Computed values

Q: What does r2SCAN with half a core hole give for an O atom (neighbours Ga at 1.82 Å (which has 4 O), Zn at 1.99 Å (4 O), Zn at 2.07 Å (4 O), Zn at 2.10 Å (4 O)) in amorphous Ga-Zn oxide (Ga:Zn = 1:5) (defect-free, quenched sample 5, 1 eV broadening, energy scale calibrated to ZnO's measured peak) (remark: such values missed their lab check; a learned potential made the glass)?
A: The photon energy at which the O K-edge absorption cross section first reaches 0.25 Mb is 532.48 eV, the normalized first moment of the O K-edge XAS spectrum over 528–548 eV is 539.04 eV, the O K-edge XAS peak position (1st of 3 peaks) is 535.1 eV, the energy of the 2nd of 3 maxima in the oxygen K-edge X-ray absorption spectrum is 538.4 eV and the O K-edge XANES peak position (peak 3 of 3) is 545.4 eV.

Q: What does LAK with a full core hole on r2SCAN geometries give for an O atom (neighbours Zn at 1.95 Å (which has 4 O), Zn at 2.01 Å (5 O), Zn at 2.04 Å (4 O), Zn at 2.07 Å (4 O)) in amorphous multicomponent oxide with In, Ga and Zn cations in a mole ratio of 5:1:6 (quenched structure 5, no defects, broadening of 1 eV, energy axis shifted so the ZnO peak matches experiment) (remark: such values missed their lab check; a learned potential made the glass)?
A: The photon energy at which the O K-edge absorption cross section first reaches 0.25 Mb is 532.03 eV, the normalized first moment of the O K-edge XAS spectrum over 528–548 eV is 538.07 eV and the O K-edge NEXAFS peak energy (sole peak) is 535.1 eV.

Q: What does LAK with a full core hole on r2SCAN geometries give for an O atom (of a hydroxyl; neighbours In at 2.14 Å (which has 5 O), In at 2.28 Å (5 O), In at 2.34 Å (6 O); H at 1.027 Å; 1.03 Å from the defect) at interstitial H (charge +1; as a hydroxyl; nearest metals In at 2.6 Å, In at 2.7 Å, In at 2.7 Å, In at 2.9 Å and In at 2.9 Å) in amorphous In2O3 (1 eV broadening, energy scale calibrated to ZnO's measured peak) (remark: such values missed their lab check; a learned potential made the glass)?
A: The photon energy at which the O K-edge absorption cross section first reaches 0.25 Mb is 533.22 eV, the normalized first moment of the O K-edge XAS spectrum over 528–548 eV is 539.36 eV, the O K-edge XAS peak position (1st of 2 peaks) is 534.8 eV and the energy of the 2nd of 2 maxima in the oxygen K-edge X-ray absorption spectrum is 539.5 eV.

Q: What does LAK with a full core hole on r2SCAN geometries give for an O atom (neighbours In at 2.08 Å (which has 5 O), In at 2.18 Å (6 O), In at 2.18 Å (6 O), In at 2.25 Å (6 O)) in amorphous In-Ga mixed oxide with a molar In-to-Ga ratio of 2:1 (quenched structure 4, no defects, broadening of 1 eV, energy axis shifted so the ZnO peak matches experiment) (remark: such values missed their lab check; a learned potential made the glass)?
A: The photon energy at which the O K-edge absorption cross section first reaches 0.25 Mb is 532.23 eV, the normalized first moment of the O K-edge XAS spectrum over 528–548 eV is 537.85 eV, the O K-edge XAS peak position (1st of 2 peaks) is 534.0 eV and the energy of the 2nd of 2 maxima in the oxygen K-edge X-ray absorption spectrum is 537.2 eV.

Task: estimate the r2SCAN with a full core hole result for an O atom (neighbours Ga at 1.93 Å (which has 4 O), In at 2.16 Å (6 O), In at 2.18 Å (5 O), In at 2.41 Å (6 O)) in amorphous multicomponent oxide with In, Ga and Zn cations in a mole ratio of 2:3:1 (quenched structure 2, no defects, broadening of 1 eV, energy axis shifted so the ZnO peak matches experiment) (remark: such values missed their lab check; a learned potential made the glass).
Answer: photon energy at which the O K-edge absorption cross section first reaches 0.25 Mb 531.84 eV, normalized first moment of the O K-edge XAS spectrum over 528–548 eV 538.62 eV, O K-edge XAS peak position (1st of 2 peaks) 533.6 eV and energy of the 2nd of 2 maxima in the oxygen K-edge X-ray absorption spectrum 538.3 eV

Task: estimate the r2SCAN with half a core hole result for an O atom (neighbours Ga at 1.80 Å (which has 4 O), Ga at 1.90 Å (6 O), Zn at 1.99 Å (4 O)) in amorphous Ga-Zn mixed oxide with a molar Ga-to-Zn ratio of 2:1 (quenched structure 2, no defects, broadening of 1 eV, energy axis shifted so the ZnO peak matches experiment) (remark: such values missed their lab check; a learned potential made the glass).
Answer: photon energy at which the O K-edge absorption cross section first reaches 0.25 Mb 532.56 eV, normalized first moment of the O K-edge XAS spectrum over 528–548 eV 539.04 eV, O K-edge XAS peak position (1st of 2 peaks) 535.1 eV and energy of the 2nd of 2 maxima in the oxygen K-edge X-ray absorption spectrum 539.6 eV

Q: What does LAK with a full core hole on r2SCAN geometries give for an O atom (neighbours Zn at 1.83 Å (which has 3 O), Ga at 1.86 Å (4 O), Ga at 1.91 Å (4 O); 3.4 Å from the defect) at an O vacancy (charge +2; the missing O was bonded to 2 In and 2 Zn; nearest metals Zn at 1.8 Å, In at 2.3 Å, In at 2.3 Å, Zn at 2.8 Å and Ga at 3.3 Å) in amorphous multicomponent oxide with In, Ga and Zn cations in a mole ratio of 1:1:2 (1 eV broadening, energies calibrated against the measured ZnO peak) (remark: such values missed their lab check; a learned potential made the glass)?
A: The photon energy at which the O K-edge absorption cross section first reaches 0.25 Mb is 532.26 eV, the normalized first moment of the O K-edge XAS spectrum over 528–548 eV is 538.97 eV, the O K-edge XAS peak position (1st of 2 peaks) is 537.0 eV and the energy of the 2nd of 2 maxima in the oxygen K-edge X-ray absorption spectrum is 538.9 eV.

Task: estimate the r2SCAN with a full core hole result for an O atom (neighbours Ga at 1.91 Å (which has 4 O), Zn at 2.00 Å (4 O), Zn at 2.11 Å (4 O), In at 2.17 Å (4 O)) in amorphous multicomponent oxide with In, Ga and Zn cations in a mole ratio of 2:1:3 (quenched structure 3, no defects, broadening of 1 eV, energy axis shifted so the ZnO peak matches experiment) (remark: such values missed their lab check; a learned potential made the glass).
Answer: photon energy at which the O K-edge absorption cross section first reaches 0.25 Mb 532.13 eV, normalized first moment of the O K-edge XAS spectrum over 528–548 eV 538.50 eV, O K-edge XAS peak position (1st of 4 peaks) 535.0 eV, energy of the 2nd of 4 maxima in the oxygen K-edge X-ray absorption spectrum 537.2 eV, O K-edge XANES peak position (peak 3 of 4) 539.8 eV and E_peak (O K-edge XAS, peak 4 of 4) 545.5 eV

Q: What does r2SCAN with a full core hole give for an O atom (neighbours In at 2.10 Å (which has 6 O), In at 2.19 Å (6 O), In at 2.29 Å (6 O), In at 2.39 Å (6 O)) in amorphous In-Zn mixed oxide with a molar In-to-Zn ratio of 5:1 (quenched structure 6, no defects, broadening of 1 eV, energy axis shifted so the ZnO peak matches experiment) (remark: such values missed their lab check; a learned potential made the glass)?
A: The photon energy at which the O K-edge absorption cross section first reaches 0.25 Mb is 531.13 eV, the normalized first moment of the O K-edge XAS spectrum over 528–548 eV is 538.15 eV, the O K-edge XAS peak position (1st of 3 peaks) is 532.5 eV, the energy of the 2nd of 3 maxima in the oxygen K-edge X-ray absorption spectrum is 538.4 eV and the O K-edge XANES peak position (peak 3 of 3) is 544.1 eV.

Q: What does r2SCAN with a full core hole give for an O atom (neighbours Ga at 1.88 Å (which has 4 O), Ga at 2.01 Å (5 O), In at 2.16 Å (5 O), In at 2.45 Å (5 O); 1.63 Å from the defect) at an O vacancy (charge +2; the missing O was bonded to 2 In and 1 Ga; nearest metals In at 2.1 Å, Ga at 2.2 Å, In at 2.5 Å, In at 2.9 Å and In at 3.1 Å) in amorphous In-Ga oxide (In:Ga = 1:2) (1 eV broadening, energy scale calibrated to ZnO's measured peak) (remark: such values missed their lab check; a learned potential made the glass; includes a lasting rearrangement of the glass)?
A: The photon energy at which the O K-edge absorption cross section first reaches 0.25 Mb is 532.49 eV, the normalized first moment of the O K-edge XAS spectrum over 528–548 eV is 538.28 eV and the O K-edge NEXAFS peak energy (sole peak) is 535.4 eV.

Task: estimate the LAK with a full core hole on r2SCAN geometries result for an O atom (neighbours Zn at 1.83 Å (which has 3 O), Zn at 1.97 Å (5 O), In at 2.04 Å (4 O); 2.59 Å from the defect) at an O vacancy (charge +2; the missing O was bonded to 1 In and 3 Zn; nearest metals Zn at 1.9 Å, Zn at 2.3 Å, Zn at 2.4 Å, In at 2.5 Å and In at 3.3 Å) in amorphous In-Zn mixed oxide with a molar In-to-Zn ratio of 2:1 (1 eV broadening, energies calibrated against the measured ZnO peak) (remark: such values missed their lab check; a learned potential made the glass).
Answer: photon energy at which the O K-edge absorption cross section first reaches 0.25 Mb 531.30 eV, normalized first moment of the O K-edge XAS spectrum over 528–548 eV 538.25 eV, O K-edge XAS peak position (1st of 4 peaks) 532.8 eV, energy of the 2nd of 4 maxima in the oxygen K-edge X-ray absorption spectrum 536.1 eV, O K-edge XANES peak position (peak 3 of 4) 541.5 eV and E_peak (O K-edge XAS, peak 4 of 4) 545.2 eV

Task: estimate the r2SCAN with half a core hole result for a random O atom in amorphous multicomponent oxide with In, Ga and Zn cations in a mole ratio of 4:1:1 (pristine structure) (remark: such values missed their lab check; a learned potential made the glass).
Answer: onset energy E_onset of the O K absorption edge at 0.25 Mb (average of 56 site values, 1 eV broadening, calibrated against the measured ZnO peak) 531.72 eV, onset energy E_onset of the O K absorption edge at 0.25 Mb (smallest of 56 site values, 1 eV broadening, calibrated against the measured ZnO peak) 530.66 eV, photon energy at which the O K-edge absorption cross-section rises to 0.25 Mb (highest of 56 sites, 1 eV broadening, calibrated on the experimental ZnO peak) 533.05 eV, standard deviation (1σ) of the O K-edge absorption onset over 56 sites 0.50 eV and mean O K-edge leading-edge position at 0.25 Mb for the 9 sites with 2 In and 1 Ga in the first coordination shell (1 eV broadening, calibrated to the experimental ZnO peak position) 531.87 eV

Task: estimate the LAK with a full core hole on r2SCAN geometries result for an O atom (neighbours Ga at 1.84 Å (which has 4 O), In at 2.16 Å (6 O), In at 2.18 Å (6 O), In at 2.52 Å (6 O)) in amorphous In-Ga mixed oxide with a molar In-to-Ga ratio of 3:1 (quenched structure 5, no defects, broadening of 1 eV, energy axis shifted so the ZnO peak matches experiment) (remark: such values missed their lab check; a learned potential made the glass).
Answer: photon energy at which the O K-edge absorption cross section first reaches 0.25 Mb 532.17 eV, normalized first moment of the O K-edge XAS spectrum over 528–548 eV 538.26 eV, O K-edge XAS peak position (1st of 3 peaks) 533.9 eV, energy of the 2nd of 3 maxima in the oxygen K-edge X-ray absorption spectrum 537.2 eV and O K-edge XANES peak position (peak 3 of 3) 541.9 eV

Q: What does LAK with a full core hole on r2SCAN geometries give for an O atom (neighbours Ga at 1.88 Å (which has 4 O), Zn at 1.95 Å (4 O), Zn at 1.99 Å (4 O)) in amorphous Ga-Zn mixed oxide with a molar Ga-to-Zn ratio of 1:2 (quenched structure 2, no defects, broadening of 1 eV, energy axis shifted so the ZnO peak matches experiment) (remark: such values missed their lab check; a learned potential made the glass)?
A: The photon energy at which the O K-edge absorption cross section first reaches 0.25 Mb is 531.93 eV, the normalized first moment of the O K-edge XAS spectrum over 528–548 eV is 538.48 eV, the O K-edge XAS peak position (1st of 3 peaks) is 534.0 eV, the energy of the 2nd of 3 maxima in the oxygen K-edge X-ray absorption spectrum is 536.3 eV and the O K-edge XANES peak position (peak 3 of 3) is 546.2 eV.

Q: What does r2SCAN with a full core hole give for an O atom (neighbours Ga at 1.93 Å (which has 4 O), Zn at 1.97 Å (4 O), Zn at 1.99 Å (3 O), In at 2.16 Å (5 O); 2.54 Å from the defect) at an O vacancy (charge +2; the missing O was bonded to 1 Ga and 3 Zn; nearest metals Zn at 2.0 Å, Zn at 2.5 Å, Zn at 2.8 Å, Zn at 2.8 Å and Ga at 3.0 Å) in amorphous multicomponent oxide with In, Ga and Zn cations in a mole ratio of 1:3:6 (1 eV broadening, energies calibrated against the measured ZnO peak) (remark: such values missed their lab check; a learned potential made the glass; includes a lasting rearrangement of the glass)?
A: The photon energy at which the O K-edge absorption cross section first reaches 0.25 Mb is 532.72 eV, the normalized first moment of the O K-edge XAS spectrum over 528–548 eV is 538.61 eV, the O K-edge XAS peak position (1st of 3 peaks) is 534.2 eV, the energy of the 2nd of 3 maxima in the oxygen K-edge X-ray absorption spectrum is 538.1 eV and the O K-edge XANES peak position (peak 3 of 3) is 544.7 eV.

Task: estimate the r2SCAN with a full core hole result for an O atom (neighbours Ga at 1.81 Å (which has 4 O), Ga at 1.93 Å (5 O), Zn at 1.94 Å (4 O)) in amorphous Ga-Zn oxide (Ga:Zn = 1:1) (defect-free, quenched sample 2, 1 eV broadening, energy scale calibrated to ZnO's measured peak) (remark: such values missed their lab check; a learned potential made the glass).
Answer: photon energy at which the O K-edge absorption cross section first reaches 0.25 Mb 532.30 eV, normalized first moment of the O K-edge XAS spectrum over 528–548 eV 538.80 eV, O K-edge XAS peak position (1st of 2 peaks) 534.5 eV and energy of the 2nd of 2 maxima in the oxygen K-edge X-ray absorption spectrum 537.5 eV

Q: What does LAK with a full core hole on r2SCAN geometries give for an O atom (of a hydroxyl; neighbours Zn at 2.02 Å (which has 4 O), Zn at 2.03 Å (4 O), Zn at 2.08 Å (4 O); H at 0.997 Å; 1.0 Å from the defect) at interstitial H (charge +1; as a hydroxyl; nearest metals Zn at 2.3 Å, Zn at 2.4 Å, Zn at 2.6 Å, In at 2.8 Å and Zn at 3.0 Å) in amorphous In-Ga-Zn oxide (In:Ga:Zn = 5:1:3) (1 eV broadening, energy scale calibrated to ZnO's measured peak) (remark: such values missed their lab check; a learned potential made the glass)?
A: The photon energy at which the O K-edge absorption cross section first reaches 0.25 Mb is 533.99 eV, the normalized first moment of the O K-edge XAS spectrum over 528–548 eV is 539.45 eV, the O K-edge XAS peak position (1st of 2 peaks) is 535.7 eV and the energy of the 2nd of 2 maxima in the oxygen K-edge X-ray absorption spectrum is 538.4 eV.

Task: estimate the r2SCAN with a full core hole result for an O atom (neighbours Ga at 1.84 Å (which has 4 O), Ga at 1.91 Å (5 O), Ga at 2.03 Å (5 O)) in amorphous Ga-Zn mixed oxide with a molar Ga-to-Zn ratio of 5:1 (quenched structure 4, no defects, broadening of 1 eV, energy axis shifted so the ZnO peak matches experiment) (remark: such values missed their lab check; a learned potential made the glass).
Answer: photon energy at which the O K-edge absorption cross section first reaches 0.25 Mb 532.57 eV, normalized first moment of the O K-edge XAS spectrum over 528–548 eV 538.79 eV, O K-edge XAS peak position (1st of 2 peaks) 534.9 eV and energy of the 2nd of 2 maxima in the oxygen K-edge X-ray absorption spectrum 541.3 eV

Q: What does r2SCAN with a full core hole give for an O atom (of a hydroxyl; neighbours In at 2.13 Å (which has 5 O), In at 2.14 Å (6 O); H at 0.965 Å; 0.96 Å from the defect) at interstitial H (charge +1; as a hydroxyl; nearest metals In at 2.6 Å, In at 2.7 Å, Zn at 3.0 Å, Zn at 3.6 Å and Zn at 3.8 Å) in amorphous InGaZnO4 of low density (4.75 g/cm³) (1 eV broadening, energy scale calibrated to ZnO's measured peak) (remark: such values missed their lab check; a learned potential made the glass)?
A: The photon energy at which the O K-edge absorption cross section first reaches 0.25 Mb is 533.14 eV, the normalized first moment of the O K-edge XAS spectrum over 528–548 eV is 539.08 eV, the O K-edge XAS peak position (1st of 3 peaks) is 534.8 eV, the energy of the 2nd of 3 maxima in the oxygen K-edge X-ray absorption spectrum is 538.4 eV and the O K-edge XANES peak position (peak 3 of 3) is 541.9 eV.

Q: What does LAK with a full core hole on r2SCAN geometries give for an O atom (neighbours Ga at 1.85 Å (which has 5 O), Ga at 1.87 Å (4 O), Ga at 1.98 Å (5 O)) in amorphous In-Ga mixed oxide with a molar In-to-Ga ratio of 1:5 (quenched structure 5, no defects, broadening of 1 eV, energy axis shifted so the ZnO peak matches experiment) (remark: such values missed their lab check; a learned potential made the glass)?
A: The photon energy at which the O K-edge absorption cross section first reaches 0.25 Mb is 532.55 eV, the normalized first moment of the O K-edge XAS spectrum over 528–548 eV is 539.03 eV, the O K-edge XAS peak position (1st of 2 peaks) is 534.8 eV and the energy of the 2nd of 2 maxima in the oxygen K-edge X-ray absorption spectrum is 539.5 eV.

Task: estimate the r2SCAN with half a core hole result for an O atom (neighbours Ga at 1.86 Å (which has 4 O), Ga at 1.92 Å (4 O), Ga at 1.95 Å (3 O); 2.98 Å from the defect) at an O vacancy (charge 0; the missing O was bonded to 2 Ga and 1 Zn; nearest metals Ga at 1.6 Å, Ga at 1.7 Å, Zn at 1.8 Å, Ga at 3.7 Å and Zn at 3.9 Å) in amorphous multicomponent oxide with In, Ga and Zn cations in a mole ratio of 1:3:2 (1 eV broadening, energies calibrated against the measured ZnO peak) (remark: such values missed their lab check; a learned potential made the glass).
Answer: photon energy at which the O K-edge absorption cross section first reaches 0.25 Mb 532.40 eV, normalized first moment of the O K-edge XAS spectrum over 528–548 eV 539.18 eV, O K-edge XAS peak position (1st of 3 peaks) 535.6 eV, energy of the 2nd of 3 maxima in the oxygen K-edge X-ray absorption spectrum 538.6 eV and O K-edge XANES peak position (peak 3 of 3) 546.9 eV

Task: estimate the r2SCAN with a full core hole result for an O atom (neighbours Ga at 1.86 Å (which has 4 O), Zn at 1.92 Å (4 O), In at 2.14 Å (6 O)) in amorphous multicomponent oxide with In, Ga and Zn cations in a mole ratio of 2:1:1 (quenched structure 6, no defects, broadening of 1 eV, energy axis shifted so the ZnO peak matches experiment) (remark: such values missed their lab check; a learned potential made the glass).
Answer: photon energy at which the O K-edge absorption cross section first reaches 0.25 Mb 531.94 eV, normalized first moment of the O K-edge XAS spectrum over 528–548 eV 538.46 eV, O K-edge XAS peak position (1st of 3 peaks) 533.5 eV, energy of the 2nd of 3 maxima in the oxygen K-edge X-ray absorption spectrum 535.8 eV and O K-edge XANES peak position (peak 3 of 3) 537.6 eV

Q: What does r2SCAN with a full core hole give for an O atom (neighbours Ga at 1.85 Å (which has 4 O), Ga at 1.96 Å (5 O), In at 2.09 Å (6 O)) in amorphous multicomponent oxide with In, Ga and Zn cations in a mole ratio of 2:2:1 (quenched structure 6, no defects, broadening of 1 eV, energy axis shifted so the ZnO peak matches experiment) (remark: such values missed their lab check; a learned potential made the glass)?
A: The photon energy at which the O K-edge absorption cross section first reaches 0.25 Mb is 532.41 eV, the normalized first moment of the O K-edge XAS spectrum over 528–548 eV is 538.83 eV, the O K-edge XAS peak position (1st of 4 peaks) is 534.0 eV, the energy of the 2nd of 4 maxima in the oxygen K-edge X-ray absorption spectrum is 538.5 eV, the O K-edge XANES peak position (peak 3 of 4) is 540.6 eV and the E_peak (O K-edge XAS, peak 4 of 4) is 544.3 eV.

Task: estimate the r2SCAN with half a core hole result for an O atom (neighbours Ga at 1.89 Å (which has 4 O), In at 2.11 Å (5 O), Ga at 2.16 Å (5 O), In at 2.21 Å (6 O)) in amorphous multicomponent oxide with In, Ga and Zn cations in a mole ratio of 1:4:1 (quenched structure 2, no defects, broadening of 1 eV, energy axis shifted so the ZnO peak matches experiment) (remark: such values missed their lab check; a learned potential made the glass).
Answer: photon energy at which the O K-edge absorption cross section first reaches 0.25 Mb 532.28 eV, normalized first moment of the O K-edge XAS spectrum over 528–548 eV 539.12 eV, O K-edge XAS peak position (1st of 3 peaks) 534.7 eV, energy of the 2nd of 3 maxima in the oxygen K-edge X-ray absorption spectrum 537.3 eV and O K-edge XANES peak position (peak 3 of 3) 546.5 eV